DFT results

HISS gives F6 K1 Rb2 Rh1(110) surface (space group No. 225) (12.6 Å slab) a theoretical lowest direct band-gap energy E_dir of 5.640 eV. MS-B86bl predicts that Co3 Ni1 Pd1(010) surface (space group No. 63) (11.2 Å slab) (remark: doubtful: it includes the strain energy of another functional's geometry) has a specific surface energy of 1.72 J m-2.